Simulation summary

We ran hybrid DFT (HSE06) on the (10-10) FrKI2 surface [R-3m, no. 166] (12.0 Å thick layer) and found that its electron affinity is 1.88 eV.
In the lab, V2O5 (Pmmn) shows an electron affinity of 6.46 eV. When the (100) α-vanadium pentoxide surface (5.3 Å thick layer) is calculated with r2SCAN+D3(BJ)-ATM, the electron affinity is 5.84 eV.
We ran BEEF-vdW on a 2D sheet of indium(III) bromide (InBr3) [C2/m, no. 12] (N = 3 layers) and found that its electron affinity is 5.11 eV.
When a 2D sheet of Hf2SnS4Se2 [Cm, no. 8] (N = 2 layers) is calculated with sX-LDA (remark: doubtful), the electron affinity is 5.61 eV.
We ran N12 on the (11-20) ordered Hg0.25Zn0.75Se surface [P3m1, no. 156] (8.1 Å thick layer) and found that its electron affinity is 3.88 eV.
When the (010) surface of Si3Ge2Sn [Cm] (8.0 Å film, hydrogen-capped) is calculated with BLYP, the electron affinity is 3.14 eV.
We ran HISS on the (11-20) surface of MgHg2ZnS4 [R3m] (8.0 Å film) and found that its electron affinity is 3.98 eV.
When the (110) MoGaO4 surface [I4_1md, no. 109] (4.6 Å thick layer) is calculated with hybrid DFT (HSE06), the electron affinity is 4.60 eV.
We ran r2SCAN+D3(BJ) on the (010) surface of Cu2HfS3 [P21/m] (3.6 Å film) and found that its electron affinity is 4.16 eV.
We ran hybrid DFT (HSE06) on the (100) surface of Cs2SnCl4Br2 [I4/mmm] (11.3 Å film) and found that its electron affinity is 4.12 eV.
We ran DFT (LDA) on a 2D sheet of Sn2TeS6 [P-31m, no. 162] (N = 4 layers) and found that its electron affinity is 5.14 eV.
We ran PBEsol+D3 on the (100) surface of In2Ga3Sb5 [I-4m2] (8.9 Å film) and found that its electron affinity is 3.87 eV.
We ran hybrid DFT (HSE06) on a Cd dopant on a Zn site in a sheet of ZnPS3 (substituted fraction x = 1/6) and found that its electron affinity is 3.18 eV.
When the (100) In3P2As surface [C2, no. 5] (12.6 Å thick layer) is calculated with DFT (r2SCAN), the electron affinity is 4.03 eV.
We ran DFT (r2SCAN) on the (100) KTlS surface [P2_1/m, no. 11] (5.6 Å thick layer) and found that its electron affinity is 1.61 eV.
We ran r2SCAN+rVV10 on a N dopant on an O site in a sheet of Pb2CdO2I2 (substituted fraction x = 1/10) and found that its electron affinity is 5.08 eV.
We ran DFT-PBEsol on the (111) Cs2NpBr6 surface [Fm-3m, no. 225] (19.0 Å thick layer) (remark: doubtful: the run may have ended in a false, metastable or unconverged electronic or spin state) and found that its electron affinity is 4.73 eV.
We ran HISS on the (010) Rb3LuF6 surface [C2/m, no. 12] (13.1 Å thick layer) and found that its electron affinity is 1.31 eV.
When the (010) ordered Hg0.4Zn0.6Te surface [Cm, no. 8] (6.6 Å thick layer) is calculated with HSEsol, the electron affinity is 3.65 eV.
When neutral Pt on the Hf site (site 1 of 2) in a sheet of Hf3PtS8 (36-atom simulation cell) is calculated with HISS, the electron affinity is 4.76 eV.
When a 2D sheet of Ca2MnI6 [P-31m, no. 162] (N = 2 layers) is calculated with DFT (LDA), the electron affinity is 4.19 eV.
We ran hybrid DFT (HSE06) on the (010) surface of CdZn3S4 [Cm] (5.8 Å film) and found that its electron affinity is 3.27 eV.
We ran HISS on a 2D sheet of ordered Sn0.5Ge0.5SSe [P2_1/m, no. 11] (N = 3 layers) (remark: doubtful) and found that its electron affinity is 5.68 eV.
We ran DFT (r2SCAN) on the (001) surface of CuPdBiSe3 [P212121] (13.3 Å film) and found that its electron affinity is 4.57 eV.
We ran DFT (LDA) on the (100) Na3Tl2Br5 surface [C2/m, no. 12] (18.9 Å thick layer) and found that its electron affinity is 3.21 eV.
When the (100) surface of BeCd3Te4 [I-42m] (12.5 Å film) is calculated with WC, the electron affinity is 4.65 eV.
When a 2D sheet of chromium triiodide (CrI3) is calculated with TPSS, the electron affinity is 4.52 eV.
When the (100) Hg2ZnS3 surface [Cmc2_1, no. 36] (6.0 Å thick layer) is calculated with PBEsol+SOC, the electron affinity is 4.32 eV.
We ran hybrid DFT (HSE06) on a Cl dopant on an I site (site 2 of 2) in a sheet of Bi2SSeI2 (substituted fraction x = 1/12) (remark: doubtful) and found that its electron affinity is 4.40 eV.
When the (100) CsRbPdS2 surface [Imm2, no. 44] (11.0 Å thick layer) is calculated with mTASK, the electron affinity is 1.01 eV.
When a (11-20)-oriented film of NaAcTe2 (film thickness ~9 Å, {110}-oriented with respect to the parent cubic axes) is calculated with MS0, the electron affinity is 2.59 eV.
We ran TM on a 2D sheet of ordered In0.75Ga0.25Se0.75S0.25 [Pm, no. 6] (N = 2 layers) (remark: doubtful) and found that its electron affinity is 4.22 eV.